Simulation summary

With r²SCAN+rVV10, we obtain for C<sub>7</sub>H<sub>5</sub>FO<sub>3</sub> [P2<sub>1</sub>/c] a field gradient Vzz (F) of 27.6 ×10²¹ V/m² and a field gradient's asymmetry (F) of 0.24. With r²SCAN+U, we obtain for FeScF<sub>6</sub> [R-3] a field gradient Vzz (Fe) of -0.24 ×10²¹ V/m², a field gradient's asymmetry (Fe) of 0.00, a field gradient Vzz (Sc) of -0.23 ×10²¹ V/m², a field gradient's asymmetry (Sc) of 0.00, a quadrupole coupling size (Sc) of 1.21 MHz and a highest NQR line (Sc) of 0.260 MHz. With r2SCAN meta-GGA, we obtain for Ba<sub>4</sub>Pd<sub>3</sub>Ag [Pmm2] a field gradient Vzz (Ag) of 8.37 ×10²¹ V/m² and a field gradient's asymmetry (Ag) of 0.46. Calculations on La<sub>5</sub>RuSi<sub>2</sub> [Pbam] with r2SCAN meta-GGA yield a field gradient Vzz (Ru) of 13.1 ×10²¹ V/m², a field gradient's asymmetry (Ru) of 0.71, a quadrupole coupling size (Ru) of 146 MHz, a highest NQR line (Ru) of 40.5 MHz, a field gradient Vzz (Si) of 1.19 ×10²¹ V/m² and a field gradient's asymmetry (Si) of 0.04. With r2SCAN meta-GGA, we obtain for BaRhSn [P21/c] a field gradient Vzz (Sn) of 21.1 ×10²¹ V/m² and a field gradient's asymmetry (Sn) of 0.75. Calculations on Yb<sub>4</sub>Bi<sub>3</sub> [I-43d] with r²SCAN+rVV10 yield a field gradient Vzz (Bi) of 13.1 ×10²¹ V/m², a field gradient's asymmetry (Bi) of 0.00, a quadrupole coupling size (Bi) of 134 MHz and a highest NQR line (Bi) of 22.3 MHz. Calculations on MoCr<sub>3</sub>Ga<sub>2</sub>C<sub>2</sub> [P3m1] with r2SCAN meta-GGA yield a field gradient Vzz (Mo) of -0.23 ×10²¹ V/m², a field gradient's asymmetry (Mo) of 0.00, a quadrupole coupling size (Mo) of 0.120 MHz and a highest NQR line (Mo) of 0.036 MHz. With r²SCAN+rVV10, we obtain for SrPb<sub>2</sub>I<sub>6</sub> [C2/m] a field gradient Vzz (Sr) of 0.88 ×10²¹ V/m², a field gradient's asymmetry (Sr) of 0.33, a quadrupole coupling size (Sr) of 6.49 MHz, a highest NQR line (Sr) of 1.07 MHz, a field gradient Vzz (Pb) of 1.85 ×10²¹ V/m² and a field gradient's asymmetry (Pb) of 0.05.